Q: What does RPBE on r2SCAN geometries give for vacancy-mediated Nb diffusion in pentatitanium trisilicide (Ti<sub>5</sub>Si<sub>3</sub>) (P6<sub>3</sub>/mcm) (on the Ti sublattice, in a pair with one Ti vacancy) (remark: not checked against measurements; activation energies built on it missed their lab check)?
A: The energy barrier for migration parallel to [001] is 2.88 eV, the upper bound on the 3D migration barrier is 3.45 eV and the highest saddle-point energy for solute jumps, relative to the most stable solute–vacancy pair is 1.91 eV.

Task: estimate the PBEsol result for diffusion of the pair of substitutional P and a vacancy on Al sites along the (112)[1-10] symmetric tilt grain boundary in θ-CuAl2 (remark: not checked against measurements; a path might leave an antisite behind; a lower path may exist).
Answer: barrier height for diffusive migration along [1-10] 1.31 eV, migration barrier along the easiest direction, referenced to bulk 0.30 eV and migration barrier in the easiest direction minus the bulk's, plus the segregation energy -0.74 eV

Task: estimate the PBEsol on r2SCAN geometries result for vacancy-mediated Be diffusion in Ti<sub>2</sub>AlN (P6<sub>3</sub>/mmc) (on the Al sublattice, in a pair with one Al vacancy) (remark: not checked against measurements; activation energies built on it missed their lab check).
Answer: migration energy in the (001) plane 0.79 eV and highest saddle-point energy for solute jumps, relative to the most stable solute–vacancy pair 0.73 eV

Q: What does r²SCAN give for K migration by the vacancy mechanism in RuSi (Pm-3m) (on Si's site, paired with a vacancy of Si) (remark: not checked against measurements; activation energies built on it missed their lab check)?
A: The 3D migration barrier is 1.61 eV and the highest saddle-point energy for solute jumps, relative to the most stable solute–vacancy pair is 1.25 eV.

Task: estimate the PBEsol result for diffusion of the pair of substitutional Ti and a vacancy on Si sites in bulk fluorite NiSi2 (remark: not checked against measurements).
Answer: activation barrier for migration 1.24 eV

Q: What does PBEsol on r2SCAN geometries give for Ga<sub>i</sub> diffusion in iridium monosilicide (IrSi) (Pnma) (lattice parameters b < a < c) (remark: not checked against measurements)?
A: The energy barrier for migration parallel to [010] is 0.55 eV, the migration energy in the (100) plane is 1.17 eV, the 3D migration barrier is 1.42 eV, the transition-state solution energy of Ga, highest saddle, vs. elemental bulk Ga is 2.60 eV, the energy of the true interstitial relative to the lowest-energy configuration, in which it occupies a host site is 0.34 eV and the migration barrier for purely interstitial diffusion, without occupying a host lattice site is 1.54 eV.

Q: What does RPBE on r2SCAN geometries give for vacancy-mediated Fe diffusion in titanium carbide (TiC) (Fm-3m) (on the Ti sublattice, in a pair with one Ti vacancy) (remark: not checked against measurements; an upper bound; a lower path may be missing; activation energies built on it missed their lab check)?
A: The 3D migration barrier is 5.78 eV and the highest saddle-point energy for solute jumps, relative to the most stable solute–vacancy pair is 5.64 eV.

Task: estimate the r²SCAN result for vacancy-mediated Os diffusion in nickel monosilicide (NiSi) (Pnma) (at a Ni lattice site with a paired Ni vacancy, cell axes ordered b < a < c) (remark: not checked against measurements; activation energies built on it missed their lab check).
Answer: energy barrier for migration parallel to [100] 3.19 eV, upper bound on the 3D migration barrier 3.35 eV and highest saddle-point energy for solute jumps, relative to the most stable solute–vacancy pair 3.19 eV

Q: What does optB86b-vdW on r2SCAN geometries give for vacancy-mediated Rh diffusion in trimolybdenum silicide (Mo<sub>3</sub>Si) (Pm-3n) (on the Mo sublattice, in a pair with one Mo vacancy) (remark: not checked against measurements; an upper bound; activation energies built on it missed their lab check)?
A: The energy barrier for migration parallel to [010] is 2.81 eV, the upper bound on the 3D migration barrier is 2.92 eV and the highest saddle-point energy for solute jumps, relative to the most stable solute–vacancy pair is 1.91 eV.

Task: estimate the optB86b-vdW on r2SCAN geometries result for Zn<sub>i</sub> diffusion in molybdenum mononitride (MoN) (Pnma) (a > c > b) (remark: not checked against measurements; the perfect host can distort, which makes this less sure).
Answer: energy barrier for migration parallel to [010] 1.79 eV, migration energy in the (100) plane 1.86 eV, 3D migration barrier 2.78 eV and transition-state solution energy of Zn, highest saddle, vs. elemental bulk Zn 9.01 eV

Task: estimate the r²SCAN result for vacancy-mediated La diffusion in titanium diboride (TiB<sub>2</sub>) (P6/mmm) (on the Ti sublattice, in a pair with one Ti vacancy) (remark: not checked against measurements; activation energies built on it missed their lab check).
Answer: migration energy in the (001) plane 5.81 eV, upper bound on the 3D migration barrier 8.27 eV and highest saddle-point energy for solute jumps, relative to the most stable solute–vacancy pair 2.26 eV

Q: What does optB86b-vdW on r2SCAN geometries give for Rh migration by the vacancy mechanism in RhAl (Pm-3m) (self-diffusion) (remark: not checked against measurements; activation energies built on it missed their lab check)?
A: The 3D migration barrier is 3.33 eV.

Q: What does PBEsol give for the La–vacancy pair moving on the Y sublattice in cubic yttrium oxide (path: the lowest for long-range travel, charge -3) (remark: not checked against measurements)?
A: The migration energy ΔE<sub>m</sub> is 2.69 eV.

Q: What does RPBE give for diffusion of the pair of substitutional Cl and a vacancy on Si sites along the (211) twin boundary in C11b WSi2 (remark: not checked against measurements)?
A: The barrier height for diffusive migration along [1-20] is 2.09 eV, the barrier height for diffusive migration along [21-5] is 2.09 eV and the migration barrier along the easiest direction, referenced to bulk is 0.73 eV.

Q: What does PBEsol give for Al<sub>i</sub> diffusion in magnesium oxide (MgO) (Fm-3m) (path: the lowest for long-range travel, charge +1) (remark: not checked against measurements)?
A: The migration energy ΔE<sub>m</sub> is 1.47 eV, the migration volume (positive if pressure raises the barrier) is 3.1 Å³, the dE_m/dε for in-plane biaxial strain, (001) plane (ε > 0 in tension, min. over orientations) is -212 meV/%, the strain derivative of the migration barrier for biaxial strain in the (001) plane (tensile positive), maximum over orientations is 43 meV/%, the minimum strain derivative of the migration barrier over orientations, uniaxial stress along [110] (tensile strain positive) is -171 meV/% and the highest change in migration barrier per unit tensile strain over all orientations, uniaxial stress along [110] is 42 meV/%.

Q: What does RPBE give for diffusion of the pair of substitutional Ag and a vacancy on Ru sites along the Σ3 (111)[1-10] symmetric tilt grain boundary in CsCl-type RuAl (remark: not checked against measurements)?
A: The barrier height for diffusive migration along [1-10] is 3.03 eV, the barrier height for diffusive migration along [11-2] is 3.03 eV, the migration barrier along the easiest direction, referenced to bulk is 0.94 eV and the migration barrier in the easiest direction minus the bulk's, plus the segregation energy is -0.23 eV.

Task: estimate the PBEsol result for Au<sub>i</sub> diffusion in anatase titanium dioxide (I4<sub>1</sub>/amd) (path: the lowest for long-range travel, charge +3) (remark: not checked against measurements).
Answer: migration energy ΔE<sub>m</sub> 1.60 eV, migration volume (positive if pressure raises the barrier) 3.4 Å³, ∂E<sub>m</sub>/∂ε<sub>biax</sub> in the (001) plane, tensile strain positive 30 meV/%, minimum strain derivative of the migration barrier over orientations, uniaxial stress along [100] (tensile strain positive) -65 meV/% and highest change in migration barrier per unit tensile strain over all orientations, uniaxial stress along [100] 90 meV/%

Q: What does PBEsol give for S migration by the interstitial mechanism in CuAu-I ordered InGaAs2 (P-4m2) (an ordered alloy, path: the lowest for long-range travel within one plane, charge 0) (remark: not checked against measurements)?
A: The migration energy ΔE<sub>m</sub> is 0.78 eV.

Q: What does HSE06 give for Sb<sub>i</sub> diffusion in sinoite (disilicon dinitride oxide) (path: the lowest for long-range travel along one line, charge -1) (remark: not checked against measurements)?
A: The migration energy ΔE<sub>m</sub> is 0.76 eV.

Task: estimate the optB86b-vdW on r2SCAN geometries result for vacancy-mediated Be diffusion in tungsten carbide (WC) (P-6m2) (on the C sublattice, in a pair with one C vacancy) (remark: not checked against measurements; activation energies built on it missed their lab check).
Answer: migration energy in the (001) plane 3.03 eV, upper bound on the 3D migration barrier 4.91 eV and highest saddle-point energy for solute jumps, relative to the most stable solute–vacancy pair 0.84 eV

Q: What does PBEsol on r2SCAN geometries give for vacancy-mediated Cd diffusion in tantalum nitride (TaN) (P-6m2) (on the N sublattice, in a pair with one N vacancy) (remark: not checked against measurements; a structure wasn't relaxed in its final electronic state; activation energies built on it missed their lab check)?
A: The migration energy in the (001) plane is 3.41 eV, the upper bound on the 3D migration barrier is 4.46 eV and the highest saddle-point energy for solute jumps, relative to the most stable solute–vacancy pair is 1.47 eV.

Q: What does PBEsol on r2SCAN geometries give for Pd<sub>i</sub> diffusion in ditungsten carbide (W<sub>2</sub>C) (P-31m) (remark: not checked against measurements)?
A: The migration energy in the (001) plane is 1.71 eV, the 3D migration barrier is 3.25 eV and the transition-state solution energy of Pd, highest saddle, vs. elemental bulk Pd is 5.87 eV.

Q: What does PBEsol give for diffusion of the interstitial F along the coincidence interface of tetragonal MoSi2(110) with Ti-terminated TiN(111) (surface cell ratio 4:9, misorientation 0.1°, ε1 = 0.9% and ε2 = 0.6% in TiN) (remark: the same calculation in r2SCAN missed its lab check; an idealized interface)?
A: The barrier height for diffusive migration along [-111] is 1.49 eV, the migration energy in the plane, orthogonal to [-111] is 1.49 eV, the migration barrier along the easiest direction, referenced to bulk is 1.25 eV and the migration barrier in the easiest direction minus the bulk's, plus the segregation energy is -2.81 eV.

Q: What does PBEsol give for diffusion of the pair of substitutional S and a vacancy on Si sites in bulk C11b MoSi2 (remark: not checked against measurements)?
A: The activation barrier for migration is 1.12 eV.